First-principles data

[DFT-PBEsol] CoPd3 (P4/mmm), +1% biaxial strain in the (001) plane (remark: without LO-TO splitting): maximum zone-center phonon frequency (no LO-TO splitting) = 250 1/cm
[DFT (r2SCAN)] tetragonal BaSrCu2S2F2 (P4mm), +2.4% shear strain between [110] and [001]: E_strained − E_unstrained = 1.264 meV atom⁻¹, τ_shear = 0.946 GPa